Computed values

Ge_Ga substituent at a Ga dangling-bond site with three N back-bonds near the Si3N4/polar-GaN interfaces, Ga-face GaN(0001)/Si3N4, interface no. 1, 0.6 Å on the GaN side
functional: TASK
remark: one site in one model; the same calculation in HSE06 missed its lab check
thermodynamic charge transition level ε(+2/+1) referenced to the GaN valence band maximum: 0.57 eV
thermodynamic charge transition level ε(+1/0) referenced to the GaN valence band maximum: 1.03 eV

C on N's site with added H near the interface of SiO2 on the polar faces of GaN, Ga-face GaN(0001)/SiO2, interface no. 1, 3.9 Å on the GaN side
functional: DFT (r2SCAN)
remark: one site in one model; one charge is only metastable; the same calculation in HSE06 missed its lab check
thermodynamic charge transition level ε(+1/0) referenced to the GaN valence band maximum: -0.22 eV